[LAK on r2SCAN+rVV10 geometries] V-doped 2H-MoS₂ (P63/mmc, 12.5% of Mo sites substituted, 2.3×10²¹ cm⁻³), non-SOC calculation, bulk layered phase, ordered array of charge-neutral dopants, undoped lattice constants from r2SCAN+rVV10 (remark: not checked against measurements): mean energy of the V d level in the valence band (above the valence band edge) = -0.920 eV, bottom of the V d level in the valence band (above the valence band edge) = -1.28 eV, top of the V d level in the valence band (above the valence band edge) = -0.490 eV, filling of the V d level in the valence band = 82 %, share on V of the V d level in the valence band = 29 %